Calculated properties

formula  method  remark  dissociation energy (T = 0 K) [eV]
the gas-phase dissociation Ga(iPr)3⁺ → Ga(iPr)2⁺ + iPr  ωB97M-V//ωB97X-D3(BJ)  not checked against measurements  0.95